Calculated properties

tetragonal LaY2SnN (space group P4/mmm, #123); r2SCAN meta-GGA (remark: metallic, and in good metals electrons carry most of the heat); bulk over shear modulus: 1.69; longitudinal sound speed: 4.94 km/s; transverse sound speed: 2.84 km/s; mean sound speed: 3.15 km/s; Debye temperature: 327 K; minimum lattice thermal conductivity: 0.72 W/(m K)
monoclinic Ca2HoTaO6 (space group P21/c, #14); r2SCAN meta-GGA; bulk modulus: 157 GPa
Ca2LaIr9 (space group R-3m); r2SCAN meta-GGA; reflectance (450 nm): 64 %; reflectance (550 nm): 67 %; reflectance (633 nm): 68 %; reflectance (650 nm): 68 %
SrLa2Te4 (space group Cmcm); HSE06 hybrid DFT; calculated least direct gap: 1.60 eV; calculated band gap with spin-orbit coupling: 1.10 eV; calculated least direct gap with spin-orbit coupling: 1.48 eV
monoclinic SnNbI6 (space group C2/m, #12); HSE06 hybrid DFT; calculated least direct gap: 0.94 eV
rhombohedral Ca2NpIr3 (space group R-3m, #166); r2SCAN meta-GGA; interband ε2 (0.5 eV): 28; interband ε2 (0.75 eV): 31; interband ε2 (1 eV): 34; interband ε2 (1.25 eV): 28; interband ε2 (1.5 eV): 26; interband ε2 (2 eV): 21
Ba2CoNi4Ge4 (space group C2/m); r2SCAN meta-GGA; formation energy: -0.4 eV per atom
orthorhombic Cs3TaS4 (space group Pnma, #62); HSE06 hybrid DFT; calculated least direct gap: 3.93 eV; calculated band gap with spin-orbit coupling: 3.91 eV; calculated least direct gap with spin-orbit coupling: 3.91 eV